## yttrium scandium chromium sulfide Y2ScCrS6 [P21/c, No. 14]
DFT-r2SCAN results
⟨q_Bader⟩(Y): 2.05 e
⟨q_Bader⟩(Sc): 1.86 e
⟨q_Bader⟩(Cr): 1.44 e
⟨q_Bader⟩(S): -1.23 e

## intermetallic PtAgBi [F-43m, No. 216]
DFT-r2SCAN results
⟨q_Bader⟩(Pt): -0.77 e
⟨q_Bader⟩(Ag): 0.11 e
⟨q_Bader⟩(Bi): 0.67 e

## lanthanum nickel zinc antimonide La2Ni4ZnSb3 [P-4m2, No. 115]
DFT-r2SCAN results
⟨q_Bader⟩(La): 1.53 e
⟨q_Bader⟩(Ni): -0.43 e
⟨q_Bader⟩(Zn): 0.01 e
⟨q_Bader⟩(Sb): -0.45 e

## lithium titanium nitride LiTi3N4 [Cmmm, No. 65]
DFT-r2SCAN results
⟨q_Bader⟩(Li): 0.88 e
⟨q_Bader⟩(Ti): 1.99 e
⟨q_Bader⟩(N): -1.71 e

## C24H26N2O14Zn2 [P-1, No. 2]
r2SCAN+rVV10 results
⟨q_Bader⟩(N): -1.35 e
⟨q_Bader⟩(H): 0.26 e
⟨q_Bader⟩(Zn): 1.35 e
⟨q_Bader⟩(C): 0.45 e
⟨q_Bader⟩(O): -1.25 e

## intermetallic LiCu6Al6 [Immm, No. 71]
DFT-r2SCAN results
⟨q_Bader⟩(Li): 0.88 e
⟨q_Bader⟩(Cu): -1.23 e
⟨q_Bader⟩(Al): 1.08 e

## intermetallic Ca2Rh5InGa2 [P4/mbm, No. 127]
DFT-r2SCAN results
⟨q_Bader⟩(Ca): 1.36 e
⟨q_Bader⟩(Rh): -0.78 e
⟨q_Bader⟩(In): 0.52 e
⟨q_Bader⟩(Ga): 0.32 e

## scandium tin selenide Sc2SnSe4 [C2/m, No. 12]
r2SCAN+rVV10 results
⟨q_Bader⟩(Sc): 1.79 e
⟨q_Bader⟩(Sn): 1.02 e
⟨q_Bader⟩(Se): -1.15 e

## intermetallic Sc6Ni5Rh [Cmmm, No. 65]
DFT-r2SCAN results
⟨q_Bader⟩(Sc): 1.50 e
⟨q_Bader⟩(Ni): -1.43 e
⟨q_Bader⟩(Rh): -1.84 e

## CaFe2O4-type BaHo2O4
DFT-r2SCAN results
⟨q_Bader⟩(Ba): 1.51 e
⟨q_Bader⟩(Ho): 2.15 e
⟨q_Bader⟩(O): -1.45 e

## NaBaBO3 [C2/m, No. 12]
DFT-r2SCAN results
⟨q_Bader⟩(Na): 0.88 e
⟨q_Bader⟩(Ba): 1.59 e
⟨q_Bader⟩(B): 2.37 e
⟨q_Bader⟩(O): -1.61 e

## intermetallic Y2Mg3Cu4 [C2/m, No. 12]
DFT-r2SCAN results
⟨q_Bader⟩(Y): 1.46 e
⟨q_Bader⟩(Mg): 1.38 e
⟨q_Bader⟩(Cu): -1.77 e

## intermetallic CaAg5Ga7 [Imm2, No. 44]
DFT-r2SCAN results
⟨q_Bader⟩(Ca): 1.40 e
⟨q_Bader⟩(Ag): -0.32 e
⟨q_Bader⟩(Ga): 0.03 e

## C14H13NO6Zn [P-1, No. 2]
r2SCAN+rVV10 results
⟨q_Bader⟩(N): -1.35 e
⟨q_Bader⟩(H): 0.25 e
⟨q_Bader⟩(Zn): 1.37 e
⟨q_Bader⟩(C): 0.30 e
⟨q_Bader⟩(O): -1.26 e

## intermetallic EuPd [Cmcm, No. 63]
DFT-r2SCAN results
⟨q_Bader⟩(Eu): 1.23 e
⟨q_Bader⟩(Pd): -1.23 e

## cadmium rhodium fluoride CdRhF6 [R-3, No. 148]
DFT-r2SCAN results
⟨q_Bader⟩(Cd): 1.57 e
⟨q_Bader⟩(Rh): 2.05 e
⟨q_Bader⟩(F): -0.60 e

## lanthanum yttrium rhodium antimonide La2YRh4Sb3 [P-4m2, No. 115]
DFT-r2SCAN results
⟨q_Bader⟩(La): 1.55 e
⟨q_Bader⟩(Y): 1.53 e
⟨q_Bader⟩(Rh): -0.98 e
⟨q_Bader⟩(Sb): -0.24 e

## intermetallic LaYAgAl [F-43m, No. 216]
DFT-r2SCAN results
⟨q_Bader⟩(La): 1.22 e
⟨q_Bader⟩(Y): 1.52 e
⟨q_Bader⟩(Ag): -1.21 e
⟨q_Bader⟩(Al): -1.54 e

## intermetallic Mg2GaAl [P4/mmm, No. 123]
DFT-r2SCAN results
⟨q_Bader⟩(Mg): 1.50 e
⟨q_Bader⟩(Ga): -1.75 e
⟨q_Bader⟩(Al): -1.25 e

## La3BS6 [Cmc21, No. 36]
DFT-r2SCAN results
⟨q_Bader⟩(La): 1.94 e
⟨q_Bader⟩(B): 1.56 e
⟨q_Bader⟩(S): -1.23 e

## HAsTeO5 [P21/c, No. 14]
r2SCAN+rVV10 results
⟨q_Bader⟩(H): 0.67 e
⟨q_Bader⟩(As): 2.85 e
⟨q_Bader⟩(Te): 2.55 e
⟨q_Bader⟩(O): -1.21 e

## yttrium silver tin sulfide YAgSnS3 [Pnma, No. 62]
DFT-r2SCAN results
⟨q_Bader⟩(Ag): 0.41 e
⟨q_Bader⟩(Y): 2.02 e
⟨q_Bader⟩(Sn): 1.06 e
⟨q_Bader⟩(S): -1.16 e

## Li2MoO3(TeO3) [P21/c]
DFT-r2SCAN results
⟨q_Bader⟩(Li): 0.91 e
⟨q_Bader⟩(Mo): 2.79 e
⟨q_Bader⟩(Te): 2.39 e
⟨q_Bader⟩(O): -1.17 e

## potassium chromium fluoride KCrF3 [P4/mmm, No. 123]
r2SCAN+U results
⟨q_Bader⟩(K): 0.90 e
⟨q_Bader⟩(Cr): 1.60 e
⟨q_Bader⟩(F): -0.83 e

## intermetallic Zr5CoBi3 [P63/mcm, No. 193]
DFT-r2SCAN results
⟨q_Bader⟩(Zr): 1.14 e
⟨q_Bader⟩(Co): -1.50 e
⟨q_Bader⟩(Bi): -1.40 e

## Zr2ON2 [C2/m]
DFT-r2SCAN results
⟨q_Bader⟩(Zr): 2.43 e
⟨q_Bader⟩(O): -1.34 e
⟨q_Bader⟩(N): -1.76 e

## CsFeH3CP2O10 [P21/c, No. 14]
r2SCAN+U+rVV10 results
⟨q_Bader⟩(Cs): 0.93 e
⟨q_Bader⟩(Fe): 2.04 e
⟨q_Bader⟩(H): 0.67 e
⟨q_Bader⟩(C): 1.75 e
⟨q_Bader⟩(P): 3.88 e
⟨q_Bader⟩(O): -1.45 e

## intermetallic Mg2RhSn2 [C2/m, No. 12]
DFT-r2SCAN results
⟨q_Bader⟩(Mg): 1.55 e
⟨q_Bader⟩(Rh): -1.82 e
⟨q_Bader⟩(Sn): -0.64 e

## intermetallic La5Mg4Al4 [I4/m, No. 87]
DFT-r2SCAN results
⟨q_Bader⟩(La): 0.99 e
⟨q_Bader⟩(Mg): 1.15 e
⟨q_Bader⟩(Al): -2.39 e

## intermetallic TaMo [P4/nmm, No. 129]
DFT-r2SCAN results
⟨q_Bader⟩(Ta): 0.44 e
⟨q_Bader⟩(Mo): -0.44 e

## intermetallic Co2Cu [P-3m1, No. 164]
DFT-r2SCAN results
⟨q_Bader⟩(Co): 0.03 e
⟨q_Bader⟩(Cu): -0.05 e

## DyPdPb [P-62m]
DFT-r2SCAN results
⟨q_Bader⟩(Dy): 1.58 e
⟨q_Bader⟩(Pd): -1.14 e
⟨q_Bader⟩(Pb): -0.44 e